[r2SCAN+rVV10] PtRhTe6 (R-3): width of hyperbolic range = 0.00 eV, mean interband ε2 from 800 to 2500 nm = 41
[r2SCAN meta-GGA] Mg3 Rh2 Zn1 (Cmmm): width of hyperbolic range = 0.00 eV, mean interband ε2 from 800 to 2500 nm = 35
[r2SCAN meta-GGA] Mo1 Sc3 (Pnma): width of hyperbolic range = 0.00 eV, mean interband ε2 from 800 to 2500 nm = 44
[r2SCAN+rVV10] As1 Ni2 Te2 (P6_3/mmc): width of hyperbolic range = 0.00 eV, mean interband ε2 from 800 to 2500 nm = 34